Calculated properties

compound & symmetry & case & method & root-mean-square displacement of Ag along one axis at 298 K by r2SCAN [Å] \\
\hline
AgLiLu$_2$Mg$_8$S$_{12}$ & C2, monoclinic & element: Ag & r2SCAN, harmonic & 0.142 \\
CsAgSe (cesium silver selenide) & P6$_3$/mmc, hexagonal & - & r2SCAN+rVV10, harmonic & 0.135 \\